First-principles data

With DFT-LDA, we obtain for Ni_Y× in MgCu4Sn-type MgYNi₄ (periodic cell with 24 atoms) a density of states within about 0.4 eV of the Fermi level of 1.050 states/eV per atom.
With optB88-vdW, we obtain for Co_Al (next to 8 Al and 4 Ti) in HfGa2-type TiAl₂ (1 in every 16 substituted) a density of states within about 0.4 eV of the Fermi level of 0.552 states/eV per atom.
With vdW-DF-cx, we obtain for a (112̄0)-oriented Rh₂Co₃Ni surface [P3m1, #156] (7.7 Å thin film) a magnetic moment of 1.1 μB per atom.
Calculations on a (101̄0)-oriented Ti₆BP₂ surface [P6̄2m, #189] (16.9 Å thin film) with BLYP (remark: doubtful: it includes the strain energy of another functional's geometry) yield a surface energy of 1.8 J/m².